| crystal | system | theory | remark | ¹⁷O NMR quadrupolar coupling parameter C_Q [MHz] | ηQ |
|---|---|---|---|---|---|
| amorphous In-Ga-Zn oxide (In:Ga:Zn = 10:1:1) | O atom (bonded to 4 In; 3.75 Å from the defect) at an O vacancy (charge 0; the missing O was bonded to 2 In and 1 Ga; nearest metals In at 1.7 Å, In at 1.8 Å, Ga at 2.2 Å, In at 3.6 Å and Zn at 3.8 Å) | r²SCAN | such values missed their lab check; a learned potential made the glass; it may ionize in a larger cell | -2.28 | 0.86 |